Calculated properties

Q: What does r2SCAN+U give for Fe4Ta2O9 in Cc?
A: The formation energy is -2.29 eV per atom.

Task: estimate the DFT (r2SCAN) result for Dy2CuGe4O12 in P-1.
Answer: formation energy -2.29 eV per atom

Task: estimate the DFT (r2SCAN) result for the (11-20) surface of ScSbTe3 in R3m.
Answer: surface energy σ 0.48 J/m²

Task: estimate the DFT (r2SCAN) result for the (11-21) surface of TiMnFe4 in P-3m1.
Answer: surface energy σ 2.34 J/m²